Simulation summary

The (001) surface of YBi2O3Cl3 in P21/m was studied in r²SCAN+rVV10, where its E_surf equals 0.20 J/m^2.

The (0001) surface of ScAgSn in P63mc was studied in r2SCAN, where its E_surf equals 1.27 J/m^2.